Calculated properties

otherwise clean (10-10)-oriented AlN surface, reaction Al(CH3)3(g) + NH2* → NH(Al(CH3)2)* + CH4(g) (exchange with a surface group; the two bonds swap partners) at a surface Al atom, neighbouring N atom carrying H, lateral cell area 1.23 nm² | transition-state theory on r2SCAN+rVV10 (remark: not checked against measurements) | log10 r (r in s⁻¹ per free site), from the gas phase at 1 Torr and 1100 °C 1.2 | log10 r (r in s⁻¹ per free site), from the gas phase at 1 Torr and 1350 °C 0.9 | log10 r (r in s⁻¹ per free site), from the gas phase at 1 Torr and 1600 °C 0.7 | base-10 logarithm of the rate constant (s⁻¹) at 1100 °C, with the adsorbed state as the initial state 7.6 | base-10 logarithm of the rate constant (s⁻¹) at 1350 °C, with the adsorbed state as the initial state 8.5 | base-10 logarithm of the rate constant (s⁻¹) at 1600 °C, with the adsorbed state as the initial state 9.1
Cl at the coincidence interface of Ru(0001) with N-terminated WC-type TaN(0001), one solute atom per 1.01 nm², matched at 16:13 surface cells, rotated by 13.9°, TaN strained by 2.2% and 2.2% | PBEsol (remark: the same calculation in r2SCAN missed its lab check; an idealized interface, with no sites tried inside the TaN; the fracture surfaces are metastable) | change in Griffith work of interfacial separation per solute atom (Rice-Wang, negative if embrittling), solute on the ruthenium fracture surface -3.91 eV
Sn(NMe2)4 adsorbed on hydroxylated monoclinic HfO2(001), with 7.6 bridging OH per nm², coverage 0.95 per nm², reacted: SnC8H25N4 (with H from the surface, on Hf and O) | HSE06-D3//r2SCAN+rVV10 (remark: not checked against measurements; other products may be lower) | energy change on reactive adsorption of the gas-phase molecule (negative if exothermic) -2.46 eV
α-cristobalite SiO2(101) with 4.9 single silanols per nm², reaction O-H* + Ti(OMe)4 → O-Ti(OMe)3* + MeOH (first ligand exchange), 1.63 nm² cell | HSE06-D3(BJ)//r2SCAN+rVV10 | computed band gap of the thin slab before the reaction step (surface states included) 7.75 eV | slab HOMO energy vs. vacuum before reaction -9.20 eV | lowest unoccupied energy level of the starting slab with respect to vacuum -1.44 eV | computed gap between the highest occupied and lowest unoccupied levels of the thin slab at the transition state (surface states included) 5.59 eV | computed thin-slab band gap including surface states after the reaction and removal of any gaseous product 5.82 eV | E_HOMO (slab, vs. vacuum, after reaction, any gas product removed) -7.67 eV
amorphous-phase In2O3, O atom (of a hydroxyl; neighbours In at 2.14 Å (which has 5 O), In at 2.27 Å (6 O), In at 2.42 Å (6 O); H at 1.015 Å; 1.02 Å from the defect) at interstitial H (charge +1; as a hydroxyl; nearest metals In at 2.5 Å, In at 2.6 Å, In at 2.7 Å, In at 2.8 Å and In at 2.9 Å) | LAK on r2SCAN geometries (remark: such values missed their lab check; a learned potential made the glass) | C_Q(¹⁷O) -3.81 MHz | electric field gradient asymmetry parameter 0.27
a-In-Ga-O (cation ratio In:Ga = 2:1), In atom (bonded to 7 O at 2.10 to 2.44 Å), sample 8, generated by quenching, no defect introduced | r2SCAN with semicore states (remark: such values missed their lab check, which had only other elements; a learned potential made the glass) | ¹¹⁵In nuclear quadrupole coupling constant (C_Q) 186 MHz
Al1 C1 Ti2 [P6_3/mmc], magnesium incorporated on the titanium sublattice (Mg_Ti) | r2SCAN | Bader charge on Mg 1.62 e | Mg site moment, m(Mg) 0 μ_B | defect relaxation volume 3.5 Å^3 | shortest magnesium-carbon distance 2.24 angstrom | shortest magnesium-aluminum distance 2.89 angstrom
near-interface O_i at the GaN(1-100)/SiO2 interface, depth of 0.5 Å in amorphous SiO2 from interface 1, 2 Si neighbor(s) in charge state 0, 2 Si neighbor(s) in charge state -2 | r2SCAN (remark: one site in one model; the defect moves or rebonds away from this site; not converged with the cell's size; the same calculation in HSE06 missed its lab check) | (0/-2) charge transition level above the VBM of GaN 2.23 eV
β-Si3N4(0001) with 6.0 Cl and 6.0 NH per nm², etch step (*N)2(*NH)SiCl + HF(g) + HF(g) → (*N)(*NH)SiClF + *NH + HF(g) (HF breaking the Si-N back bond (to *N), with a second HF as the proton's relay), 1.50 nm² cell | rev-vdW-DF2//r2SCAN+rVV10 (remark: not checked against measurements) | energy change on co-adsorbing the two unreacted molecules (negative means bound) -0.52 eV | energy of the separated products relative to the separated reactants 0.33 eV | reaction energy ΔE at the most favourable site found (isolated reactants to isolated products) 0.03 eV | reaction energy before product desorption (relative to isolated reactants) 0.12 eV
O4 Si1 Zr1 [I4_1/amd], zirconium vacancy (V_Zr), net spin moment: 1 μB for charge -1, 0 μB for charge -2 | DD-r2SCAN + one-dimensional multiphonon theory with HSE06 coupling (remark: one charge is never the lowest (negative U); the carrier changes its orbital on the way; from an extrapolated curve; near or past the s-wave limit, so it only shows fast capture; such values missed their lab check badly, and real capture can be far faster) | direct multiphonon hole capture cross-section at 300 K, charge state -2 2.9e-13 cm²
a-Ga-Zn-O (cation ratio Ga:Zn = 2:1), nearest metal to an H on metal at interstitial H (charge -1) | LAK on r2SCAN geometries (remark: such values missed their lab check; a learned potential made the glass; some sites include a lasting rearrangement of the glass; most sites probably have a lower form) | largest absolute ⁷¹Ga NQCC (C_Q) across 24 sites where that atom is Ga 36.3 MHz | 1σ spread in the absolute ⁷¹Ga quadrupole coupling constant C_Q across 24 sites where the atom is Ga 8.4 MHz | ⁷¹Ga mean absolute C_Q over 15 sites bonded to 3 O and 1 H 20.7 MHz | ⁷¹Ga mean absolute C_Q over 8 sites bonded to 4 O and 1 H 22.4 MHz
amorphous In-Ga-Zn-O (In:Ga:Zn = 3:2:1), O atom (bonded to 2 In and 1 Zn; 3.01 Å from the defect) at an O vacancy (charge 0; the missing O was bonded to 3 In; nearest metals In at 1.9 Å, In at 1.9 Å, In at 2.5 Å, In at 3.0 Å and Ga at 3.4 Å) | r2SCAN (remark: not checked against measurements; a learned potential made the glass; with the core hole its sign may differ) | initial-state O 1s binding energy relative to the average for oxygen in the defect-free film 0.11 eV | initial-state O 1s core-level binding energy shift relative to the same atom in the defect-free structure 0.33 eV